Relaxed structures from a DFT study of a regular Si-O bond near the interface of monoclinic HfO2(001) on amorphous SiO2

They can include metastable forms and reference structures, such as a clean host or a free molecule. Learned potentials proposed many of the starting structures, and made any amorphous part.

A reaction's end (ClHHf50O178Si39), relaxed in r2SCAN:
269
Lattice="11.4649 0 0 0.1224 11.5557 0 0 0 26.6217" pbc="T T T"
O 0.519 4.066 0.038
O 10.477 1.822 0.086
O 2.878 8.63 0.079
O 7.927 8.84 0.096
O 3.436 11.304 0.08
O 1.172 6.714 0.198
O 6.119 4.147 0.281
O 2.759 2.281 0.491
O 9.637 5.278 0.53
O 0.58 9.292 0.499
O 7.444 0.246 0.591
O 5.457 7.003 0.714
Hf 5.669 11.397 0.663
Hf 3.55 6.769 0.927
Hf 9.982 9.008 0.961
Hf 0.761 2.219 1.211
Hf 7.731 4.486 1.215
Hf 9.105 0.784 1.387
Hf 4.7 3.178 1.372
Hf 2.39 10.083 1.544
Hf 0.12 5.569 1.576
O 3.593 4.894 1.739
Hf 6.806 7.987 1.659
O 1.176 0.302 1.766
O 8.29 2.685 1.788
O 5.824 9.722 1.863
O 10.622 7.347 1.988
O 5.451 1.432 2.344
O 7.725 6.158 2.434
O 10.11 10.683 2.38
O 0.894 3.758 2.529
O 3.266 8.336 2.554
O 10.794 1.735 2.728
O 8.596 8.662 2.696
O 6.274 4.009 2.802
O 1.647 6.255 2.832
O 3.83 10.953 2.778
O 3.518 2.84 3.213
O 10.306 5.104 3.215
O 8.115 0.553 3.257
O 1.222 9.723 3.26
O 5.858 7.57 3.463
Hf 0.316 11.549 3.648
Hf 7.122 2.287 3.672
Hf 2.6 4.608 3.693
Hf 9.477 6.962 3.69
Hf 4.813 9.342 3.739
Hf 3.95 1.046 4.021
Hf 10.841 3.346 4.143
Hf 6.294 5.681 4.148
Hf 1.752 7.922 4.125
Hf 8.645 10.297 4.078
O 1.916 0.774 4.404
O 6.629 10.029 4.433
O 8.834 3.02 4.498
O 4.299 5.371 4.469
O 11.207 7.533 4.565
O 5.842 1.314 5.021
O 10.524 10.546 5.035
O 1.29 3.63 5.083
O 8.194 5.926 5.083
O 3.624 8.245 5.149
O 11.13 1.464 5.335
O 8.928 8.393 5.33
O 4.349 10.719 5.344
O 6.578 3.777 5.375
O 2.053 6.074 5.429
O 3.575 2.042 5.898
O 10.477 4.392 5.934
O 1.337 8.982 5.907
O 8.25 11.318 5.892
O 5.924 6.604 6.003
Hf 1.571 1.73 6.284
Hf 8.461 4.04 6.334
Hf 10.824 8.614 6.329
Hf 6.252 10.975 6.278
Hf 3.913 6.348 6.376
Hf 9.868 0.41 6.708
Hf 5.294 2.752 6.718
Hf 7.67 7.355 6.74
Hf 3.077 9.643 6.741
Hf 0.755 5.046 6.783
O 8.969 2.239 7.147
O 4.353 4.534 7.149
O 6.692 9.148 7.072
O 2.13 11.447 7.061
O 11.336 6.871 7.256
O 10.854 10.269 7.644
O 6.168 1.043 7.659
O 1.621 3.334 7.685
O 8.553 5.665 7.72
O 3.971 7.951 7.76
O 4.746 10.527 7.935
O 0.065 1.266 7.954
O 7.004 3.6 7.977
O 9.318 8.191 7.965
O 2.431 5.894 8.081
O 8.758 0.064 8.489
O 1.967 9.278 8.51
O 4.25 2.438 8.558
O 11.105 4.678 8.574
O 6.61 7.043 8.571
Hf 7.864 1.859 8.915
Hf 5.65 8.823 8.907
Hf 1.075 11.112 8.889
Hf 3.333 4.225 9.021
Hf 10.207 6.508 9.046
Hf 4.659 0.599 9.301
Hf 0.091 2.876 9.334
Hf 9.369 9.804 9.332
Hf 7.109 5.242 9.368
Hf 2.465 7.531 9.469
O 2.669 0.261 9.718
O 7.371 9.504 9.728
O 5.107 4.926 9.843
O 9.567 2.397 9.901
O 0.541 6.93 9.995
O 11.241 10.143 10.205
O 6.518 0.868 10.287
O 1.925 3.249 10.266
O 8.982 5.291 10.308
O 4.42 7.786 10.386
O 5.109 10.261 10.509
O 0.435 1.018 10.565
O 7.242 3.306 10.576
O 9.712 7.958 10.581
O 2.899 5.629 10.741
O 4.24 1.662 11.108
O 2.041 8.835 11.088
O 8.948 10.986 11.087
O 11.125 3.888 11.203
O 6.81 6.299 11.196
Hf 2.272 1.271 11.582
Hf 9.105 3.641 11.586
Hf 4.871 6.062 11.595
Hf 7.053 10.456 11.57
Hf 11.494 8.269 11.667
Hf 10.713 11.552 11.83
Hf 6.019 2.217 11.853
Hf 1.318 4.729 11.878
Hf 3.78 9.496 11.871
O 7.676 8.841 12.44
O 3.006 11.174 12.382
O 4.874 3.931 12.45
O 1.388 6.863 12.577
Hf 8.267 7.035 12.626
O 10.959 9.852 12.72
O 9.582 1.653 12.798
O 2.397 3.101 12.782
O 7.164 0.618 12.866
O 10.43 7.002 13.007
O 3.832 7.747 12.979
O 0.7 0.698 13.143
O 7.506 3.034 13.101
O 5.488 10.248 13.086
O 9.212 4.93 13.168
Si 3.637 3.867 13.49
Si 8.19 1.661 13.639
O 0.361 4.765 13.609
O 3.139 5.401 13.58
Si 2.592 6.947 13.628
O 4.803 1.198 13.712
Si 10.498 5.593 13.948
Cl 6.093 6.192 13.859
O 1.559 9.808 14.289
Si 5.259 11.233 14.332
H 4.407 1.805 14.371
Si 0.905 11.331 14.458
O 8.563 7.211 14.596
O 3.932 3.244 14.93
O 2.153 7.401 15.111
O 10.875 11.161 15.112
O 4.062 10.616 15.201
O 8.17 1.586 15.264
O 6.382 11.502 15.453
O 1.757 0.412 15.616
O 10.439 5.467 15.58
Si 1.483 8.8 15.575
Si 8.44 7.865 16.023
O 11.391 8.713 15.972
O 8.901 9.443 15.965
Si 6.9 1.202 16.236
Si 10.397 10.003 16.15
Si 2.972 10.978 16.324
O 5.906 2.5 16.389
Si 4.557 3.405 16.433
O 6.92 7.779 16.528
O 4.698 4.989 16.679
O 2.297 9.559 16.763
Si 10.42 5.942 17.127
O 9.293 7.098 17.191
O 3.445 2.813 17.43
O 0.402 6.556 17.534
O 3.505 0.183 17.576
O 4.652 7.578 17.608
O 10.548 10.64 17.613
O 7.25 0.704 17.73
Si 6.125 8.256 17.827
Si 4.311 6.01 17.892
O 6.304 9.849 17.907
O 10.154 4.786 18.282
O 2.769 5.875 18.276
Si 3.106 1.543 18.371
O 1.542 1.484 18.748
Si 7.083 11 18.739
Si 1.359 6.41 18.825
O 5.228 5.495 19.116
O 6.677 7.685 19.249
Si 10.163 10.651 19.172
O 8.543 10.591 19.34
O 4.069 1.664 19.648
O 1.526 7.816 19.587
O 10.704 0.437 19.781
Si 10.825 4.458 19.755
O 0.711 5.344 19.85
O 10.864 9.385 19.905
O 6.033 11.313 19.925
Si 0.462 1.477 19.969
O 11.23 2.92 19.98
Si 6.225 6.358 20.044
O 7.497 5.45 20.373
Si 0.858 8.966 20.484
O 1.894 10.225 20.483
Si 4.91 0.761 20.693
O 9.878 4.823 21.02
O 1.301 1.085 21.322
O 5.423 6.734 21.408
O 5.948 1.708 21.474
O 3.773 0.021 21.614
Si 8.406 5.001 21.628
Si 2.285 11.289 21.66
O 5.239 4.14 21.964
O 0.669 8.491 22.026
O 7.791 3.597 22.218
Si 6.291 2.98 22.382
Si 5.025 5.644 22.534
O 8.345 6.187 22.754
O 3.535 5.784 23.074
O 1.787 10.612 23.07
Si 0.8 9.329 23.405
O 6.003 5.797 23.814
O 6.05 2.435 23.896
O 10.81 9.803 23.909
Si 7.381 6.581 24.016
O 10.116 0.678 24.305
O 1.68 4.682 24.344
O 7.079 8.14 24.262
O 11.23 2.961 24.398
Si 3.199 5.154 24.539
O 8.294 10.362 24.459
O 3.512 1.403 24.571
O 1.344 8.375 24.588
O 10.669 5.468 24.747
Si 9.819 10.732 24.771
Si 4.788 2.404 24.885
O 4.118 3.863 24.901
Si 0.309 4.34 25.052
Si 11.078 1.587 25.188
Si 7.266 9.403 25.279
O 8.102 6.001 25.356
O 1.109 1.035 25.651
O 3.446 6.205 25.682
O 5.939 10.205 25.684
Si 9.664 6.192 25.782
Si 2.74 1.068 25.963
O 10.12 7.704 25.988
Si 1.379 8.197 26.188
O 5.195 1.813 26.357
O 9.976 10.738 26.389

A reaction's end (ClHHf50O178Si39), relaxed in HSE06:
269
Lattice="11.4649 0 0 0.1224 11.5557 0 0 0 26.6217" pbc="T T T"
O 10.497 1.833 0.107
O 0.529 4.083 0.055
O 2.878 8.648 0.091
O 7.941 8.838 0.105
O 3.453 11.327 0.096
O 1.183 6.739 0.215
O 6.154 4.155 0.313
O 2.781 2.3 0.517
O 9.637 5.298 0.529
O 0.59 9.31 0.513
O 7.456 0.262 0.622
Hf 5.689 11.408 0.675
O 5.455 7.022 0.758
Hf 3.546 6.787 0.945
Hf 9.998 9.019 0.972
Hf 0.783 2.237 1.223
Hf 7.755 4.493 1.25
Hf 9.123 0.795 1.408
Hf 4.724 3.197 1.394
Hf 0.129 5.59 1.586
Hf 2.405 10.103 1.553
Hf 6.82 7.998 1.676
O 1.194 0.319 1.781
O 8.31 2.691 1.817
O 3.614 4.909 1.761
O 5.851 9.736 1.887
O 10.628 7.357 2.006
O 5.469 1.455 2.367
O 10.126 10.697 2.4
O 0.907 3.78 2.545
O 7.743 6.173 2.463
O 3.283 8.361 2.567
O 10.821 1.751 2.74
O 8.616 8.674 2.718
O 6.303 4.025 2.829
O 1.672 6.274 2.827
O 3.853 10.966 2.787
O 3.542 2.859 3.229
O 10.326 5.122 3.231
O 8.144 0.564 3.285
O 1.247 9.743 3.272
O 5.888 7.587 3.491
Hf 0.215 0.006 3.654
Hf 7.145 2.296 3.688
Hf 2.62 4.624 3.696
Hf 9.493 6.974 3.708
Hf 4.835 9.354 3.746
Hf 3.97 1.058 4.031
Hf 1.768 7.937 4.131
Hf 8.665 10.306 4.098
Hf 10.858 3.358 4.158
Hf 6.315 5.695 4.176
O 1.936 0.796 4.412
O 8.855 3.045 4.509
O 4.32 5.396 4.481
O 6.654 10.038 4.457
O 11.225 7.566 4.565
O 5.861 1.323 5.037
O 10.544 10.561 5.046
O 1.306 3.644 5.104
O 8.216 5.938 5.117
O 3.643 8.257 5.159
O 11.154 1.474 5.338
O 4.378 10.728 5.348
O 6.605 3.785 5.388
O 2.067 6.082 5.416
O 8.952 8.391 5.368
O 3.596 2.053 5.902
O 1.363 8.976 5.92
O 8.281 11.304 5.925
O 10.498 4.388 5.959
O 5.956 6.598 6.05
Hf 1.595 1.746 6.283
Hf 8.482 4.063 6.345
Hf 10.852 8.628 6.338
Hf 6.282 10.968 6.294
Hf 3.929 6.364 6.375
Hf 9.903 0.427 6.711
Hf 5.318 2.757 6.717
Hf 3.107 9.662 6.744
Hf 0.773 5.071 6.789
Hf 7.7 7.356 6.788
O 2.136 11.452 7.04
O 8.969 2.243 7.133
O 4.367 4.539 7.142
O 6.711 9.128 7.097
O 11.313 6.861 7.231
O 10.878 10.286 7.643
O 6.208 1.056 7.66
O 1.651 3.36 7.716
O 8.57 5.662 7.767
O 4 7.965 7.766
O 4.785 10.526 7.93
O 0.104 1.298 7.95
O 7.022 3.63 7.994
O 2.451 5.921 8.039
O 9.354 8.2 8.024
O 8.83 0.092 8.518
O 4.278 2.436 8.537
O 2.013 9.31 8.509
O 11.157 4.714 8.62
O 6.668 7.041 8.679
Hf 7.911 1.877 8.902
Hf 5.668 8.812 8.937
Hf 1.09 11.121 8.873
Hf 3.323 4.211 8.97
Hf 10.23 6.519 9.061
Hf 4.7 0.602 9.286
Hf 0.158 2.9 9.376
Hf 7.099 5.212 9.433
Hf 2.493 7.561 9.45
Hf 9.382 9.837 9.355
O 2.704 0.267 9.667
O 7.392 9.552 9.715
O 9.636 2.452 9.87
O 5.094 4.896 9.862
O 0.528 7.113 9.911
O 11.262 10.14 10.199
O 6.585 0.85 10.254
O 2.016 3.192 10.314
O 8.96 5.385 10.39
O 4.428 7.737 10.391
O 7.335 3.297 10.535
O 5.136 10.231 10.508
O 0.466 1.003 10.55
O 2.831 5.6 10.635
O 9.692 7.927 10.714
O 4.317 1.628 11.068
O 2.117 8.829 11.109
O 8.974 10.958 11.131
O 11.249 3.883 11.263
Hf 2.322 1.208 11.533
O 6.712 6.121 11.517
Hf 9.21 3.635 11.587
Hf 4.71 5.919 11.627
Hf 7.062 10.472 11.59
Hf 0.119 8.26 11.695
Hf 6.129 2.203 11.8
Hf 10.757 11.54 11.832
Hf 3.862 9.459 11.903
Hf 1.554 4.596 12.02
O 3.032 11.134 12.338
Hf 8.402 7.047 12.377
O 7.508 8.766 12.355
O 5.007 3.854 12.495
O 1.453 6.848 12.555
O 11.012 9.84 12.699
O 9.643 1.658 12.792
O 7.21 0.678 12.873
O 2.533 2.896 12.855
O 7.621 3.073 13.045
O 3.995 7.691 12.997
O 0.709 0.631 13.149
O 9.335 4.97 13.075
O 10.483 7.092 13.146
O 5.468 10.512 13.073
O 3.271 5.372 13.267
O 4.768 1.591 13.599
Si 8.257 1.705 13.645
Si 3.994 3.104 13.55
Si 2.703 6.865 13.58
O 0.445 4.783 13.679
Si 10.558 5.625 13.927
Si 5.04 0.045 14.233
O 1.603 9.767 14.242
O 8.088 6.961 14.361
Si 0.839 11.238 14.451
O 10.792 11.005 15.037
O 3.915 3.514 15.063
H 0.633 3.824 15.101
O 2.276 7.36 15.058
O 3.949 11.002 15.07
O 8.215 1.664 15.265
O 6.142 0.257 15.38
O 10.362 5.483 15.52
Si 1.61 8.763 15.529
O 8.96 9.129 15.578
O 1.534 0.311 15.713
Si 8.228 7.679 15.781
O 11.53 8.645 15.96
Si 10.359 9.78 16.014
Si 6.907 1.382 16.233
Cl 0.647 3.132 16.209
Si 2.928 11.062 16.303
O 6.038 2.748 16.421
O 6.761 7.862 16.409
Si 4.632 3.569 16.497
O 2.485 9.532 16.664
O 4.782 5.145 16.792
O 9.02 6.923 17.007
Si 10.246 5.875 17.087
O 3.6 2.918 17.533
O 10.266 10.349 17.505
O 3.431 0.273 17.564
O 0.158 6.572 17.571
O 7.204 0.766 17.697
O 4.582 7.694 17.668
Si 6.088 8.304 17.791
Si 4.205 6.136 17.94
O 6.324 9.89 17.888
O 2.627 5.985 18.129
O 9.987 4.725 18.24
Si 3.111 1.644 18.374
O 1.542 1.656 18.719
Si 7.046 11.072 18.721
Si 1.208 6.369 18.773
Si 10.085 10.59 19.075
O 6.668 7.674 19.182
O 4.979 5.649 19.27
O 8.487 10.684 19.366
O 10.753 0.376 19.476
O 1.352 7.721 19.628
O 4.003 1.685 19.7
Si 10.714 4.385 19.681
O 0.649 5.197 19.729
Si 0.409 1.464 19.86
O 10.767 9.381 19.914
O 5.982 11.368 19.897
O 11.052 2.839 19.96
Si 6.152 6.42 20.057
O 7.388 5.437 20.329
Si 0.744 8.918 20.495
O 1.831 10.129 20.464
Si 4.842 0.761 20.707
O 9.801 4.834 20.944
O 1.199 1.004 21.222
O 5.846 1.703 21.535
O 5.477 6.818 21.486
Si 8.335 4.999 21.561
Si 2.21 11.237 21.598
O 3.818 11.53 21.576
O 5.232 4.19 21.994
O 0.56 8.478 22.048
O 7.754 3.584 22.161
Si 6.254 2.995 22.385
Si 5.04 5.696 22.566
O 8.299 6.181 22.693
O 1.723 10.602 23.03
O 3.547 5.822 23.103
Si 0.752 9.328 23.408
O 6.062 2.477 23.916
O 6.003 5.836 23.857
O 10.781 9.808 23.948
Si 7.397 6.604 23.988
O 10.139 0.694 24.334
O 7.122 8.167 24.25
O 11.24 2.979 24.421
O 1.707 4.677 24.363
O 8.286 10.408 24.492
O 3.531 1.432 24.594
Si 3.217 5.174 24.558
O 1.334 8.402 24.597
O 10.709 5.493 24.762
Si 9.812 10.76 24.799
Si 4.806 2.433 24.906
O 4.136 3.889 24.936
Si 0.333 4.354 25.067
Si 11.097 1.607 25.211
O 8.147 6.027 25.308
Si 7.279 9.411 25.29
O 1.132 1.076 25.682
O 3.446 6.219 25.708
O 5.951 10.198 25.714
Si 9.685 6.209 25.779
Si 2.767 1.097 25.985
O 10.145 7.714 26.014
Si 1.381 8.217 26.194
O 5.206 1.83 26.377
O 9.974 10.759 26.416

A reaction's end (ClHHf50O178Si39), relaxed in HSE06:
269
Lattice="11.4649 0 0 0.1224 11.5557 0 0 0 26.6217" pbc="T T T"
O 10.487 1.842 0.111
O 0.527 4.095 0.059
O 2.874 8.661 0.102
O 7.932 8.838 0.105
O 3.447 11.336 0.109
O 1.18 6.753 0.217
O 6.141 4.165 0.327
O 2.771 2.31 0.525
O 9.626 5.309 0.529
O 0.582 9.319 0.525
O 7.453 0.266 0.62
Hf 5.687 11.41 0.659
O 5.441 7.031 0.764
Hf 3.532 6.795 0.942
Hf 9.986 9.03 0.974
Hf 0.771 2.247 1.23
Hf 7.743 4.505 1.262
Hf 9.11 0.811 1.416
Hf 4.707 3.204 1.404
Hf 0.111 5.604 1.589
Hf 2.388 10.112 1.568
Hf 6.8 8.015 1.681
O 1.179 0.331 1.793
O 8.293 2.702 1.828
O 3.593 4.918 1.766
O 5.822 9.751 1.889
O 10.609 7.37 2.014
O 5.449 1.461 2.379
O 10.105 10.71 2.401
O 0.881 3.793 2.546
O 7.721 6.187 2.469
O 3.257 8.367 2.58
O 10.8 1.761 2.744
O 8.593 8.688 2.724
O 6.284 4.034 2.843
O 1.643 6.285 2.838
O 3.821 10.971 2.817
O 3.516 2.867 3.235
O 10.295 5.132 3.229
O 8.121 0.576 3.291
O 1.217 9.752 3.28
O 5.867 7.601 3.498
Hf 0.184 0.015 3.663
Hf 7.116 2.302 3.701
Hf 2.594 4.635 3.7
Hf 9.465 6.986 3.715
Hf 4.808 9.363 3.761
Hf 3.941 1.069 4.043
Hf 1.739 7.95 4.141
Hf 8.631 10.318 4.107
Hf 10.825 3.371 4.159
Hf 6.287 5.707 4.185
O 1.904 0.804 4.424
O 8.822 3.053 4.524
O 4.291 5.412 4.487
O 6.619 10.056 4.468
O 11.194 7.574 4.582
O 5.83 1.336 5.057
O 1.27 3.661 5.097
O 8.183 5.954 5.124
O 10.507 10.576 5.056
O 3.61 8.272 5.172
O 11.116 1.488 5.346
O 6.572 3.797 5.41
O 2.038 6.099 5.424
O 8.918 8.408 5.376
O 4.348 10.737 5.375
O 3.56 2.064 5.907
O 1.33 9 5.93
O 8.238 11.32 5.932
O 10.461 4.409 5.956
O 5.921 6.607 6.061
Hf 1.557 1.758 6.286
Hf 10.816 8.65 6.347
Hf 6.244 10.982 6.315
Hf 8.448 4.067 6.363
Hf 3.896 6.379 6.384
Hf 9.849 0.452 6.728
Hf 5.277 2.767 6.733
Hf 0.734 5.093 6.782
Hf 7.662 7.372 6.797
Hf 3.072 9.677 6.762
O 4.313 4.543 7.138
O 6.663 9.143 7.104
O 2.107 11.472 7.068
O 8.917 2.258 7.162
O 11.292 6.893 7.255
O 6.156 1.064 7.695
O 1.595 3.379 7.693
O 10.828 10.304 7.662
O 8.529 5.674 7.776
O 3.961 7.979 7.776
O 0.053 1.299 7.948
O 6.974 3.635 8.027
O 9.314 8.214 8.029
O 4.739 10.544 7.973
O 2.413 5.939 8.053
O 8.767 0.11 8.53
O 4.222 2.447 8.546
O 1.966 9.319 8.529
O 11.098 4.731 8.596
O 6.636 7.068 8.688
Hf 1.053 11.137 8.889
Hf 7.815 1.882 8.955
Hf 3.277 4.224 8.968
Hf 5.632 8.838 8.958
Hf 10.195 6.537 9.068
Hf 4.652 0.628 9.339
Hf 0.052 2.906 9.332
Hf 7.066 5.228 9.437
Hf 9.344 9.858 9.359
Hf 2.466 7.576 9.466
O 2.646 0.287 9.716
O 7.352 9.587 9.719
O 5.051 4.949 9.818
O 9.533 2.473 9.87
O 0.513 7.067 9.967
O 11.232 10.147 10.221
O 6.493 0.912 10.345
O 1.913 3.203 10.259
O 8.916 5.41 10.407
O 4.377 7.802 10.394
O 0.392 1.033 10.55
O 7.224 3.333 10.625
O 5.111 10.271 10.565
O 2.81 5.617 10.653
O 9.685 7.945 10.694
O 4.218 1.707 11.088
O 2.076 8.875 11.144
O 8.948 10.986 11.126
O 11.136 3.882 11.184
Hf 2.235 1.319 11.533
O 6.677 6.157 11.492
Hf 9.102 3.619 11.611
Hf 4.708 5.891 11.613
Hf 7.041 10.484 11.618
Hf 0.087 8.278 11.714
Hf 10.724 11.539 11.844
Hf 1.384 4.641 11.898
Hf 3.834 9.466 11.927
Hf 5.948 2.276 11.969
Hf 8.403 7.043 12.342
O 7.599 8.786 12.324
O 3.126 11.245 12.368
O 4.824 3.954 12.473
O 1.45 6.869 12.587
O 10.982 9.85 12.74
O 9.604 1.664 12.763
O 2.473 3.057 12.768
O 7.18 0.619 12.936
H 3.982 0.587 13.021
O 3.969 7.669 12.987
O 0.739 0.636 13.121
O 7.556 3.029 13.133
O 9.229 4.976 13.084
O 10.452 7.079 13.116
O 5.534 10.199 13.194
O 3.279 5.412 13.411
O 0.321 4.788 13.504
O 4.685 1.062 13.577
Si 2.671 6.92 13.62
Si 8.237 1.65 13.656
Si 3.56 3.793 13.819
Si 10.49 5.605 13.908
O 1.658 9.76 14.237
O 8.126 6.987 14.344
Si 0.96 11.267 14.442
Si 5.311 11.26 14.405
O 4.746 3.342 14.825
O 2.285 7.377 15.105
O 10.947 11.06 15.116
O 8.342 1.543 15.269
O 4.157 10.584 15.298
Cl 2.116 3.842 15.422
O 6.232 0.205 15.501
O 10.416 5.416 15.514
Si 1.555 8.755 15.532
O 8.949 9.219 15.508
O 1.807 0.352 15.588
Si 8.28 7.734 15.742
O 11.456 8.585 15.831
Si 10.374 9.798 15.975
Si 7.092 1.3 16.316
Si 4.926 3.46 16.43
O 6.821 7.863 16.398
Si 3.002 10.948 16.354
O 6.363 2.711 16.631
O 2.294 9.529 16.747
O 4.861 5.046 16.756
O 9.135 7.004 16.945
Si 10.317 5.907 17.053
O 3.858 2.691 17.353
O 0.248 6.573 17.543
O 10.285 10.264 17.497
O 4.651 7.605 17.65
O 3.451 0.122 17.656
O 7.425 0.632 17.743
Si 6.15 8.24 17.799
Si 4.276 6.035 17.903
O 6.406 9.816 17.971
O 2.697 5.906 18.118
O 10.05 4.749 18.202
Si 3.232 1.587 18.322
O 1.653 1.744 18.629
Si 1.288 6.339 18.755
Si 7.168 10.988 18.786
Si 10.185 10.547 19.067
O 5.043 5.543 19.235
O 6.737 7.567 19.163
O 10.884 0.346 19.362
O 8.603 10.601 19.453
Si 10.756 4.372 19.649
O 1.463 7.677 19.628
O 4.091 1.667 19.672
O 0.689 5.185 19.711
Si 0.51 1.469 19.755
O 11.102 2.817 19.87
O 10.897 9.356 19.898
O 6.085 11.352 19.924
Si 6.192 6.328 20.038
O 7.424 5.352 20.337
Si 0.863 8.884 20.489
O 1.952 10.091 20.454
Si 4.922 0.751 20.698
O 9.842 4.782 20.927
O 1.292 0.996 21.119
O 5.492 6.764 21.443
O 5.914 1.692 21.54
Si 8.383 4.96 21.571
Si 2.283 11.236 21.563
O 3.89 11.533 21.57
O 5.262 4.157 22.006
O 0.647 8.47 22.046
O 7.8 3.567 22.215
Si 6.295 2.976 22.408
Si 5.059 5.67 22.553
O 8.335 6.171 22.677
O 1.749 10.636 22.998
O 3.567 5.805 23.094
Si 0.789 9.354 23.391
O 6.026 5.837 23.835
O 6.071 2.457 23.934
O 10.805 9.83 23.91
Si 7.421 6.603 23.963
O 7.138 8.165 24.233
O 10.138 0.703 24.333
O 11.241 2.988 24.427
O 1.716 4.678 24.365
O 8.301 10.398 24.482
O 3.527 1.438 24.605
Si 3.227 5.176 24.555
O 1.35 8.445 24.605
O 10.721 5.506 24.767
Si 9.828 10.758 24.783
Si 4.806 2.433 24.914
O 4.148 3.893 24.94
Si 0.339 4.362 25.07
Si 11.091 1.616 25.215
O 8.157 6.03 25.29
Si 7.288 9.408 25.279
O 1.125 1.082 25.69
O 3.446 6.228 25.701
O 5.96 10.201 25.7
Si 9.688 6.218 25.777
Si 2.759 1.105 25.995
O 10.145 7.724 26.014
Si 1.377 8.236 26.199
O 5.2 1.835 26.389
O 9.981 10.754 26.402
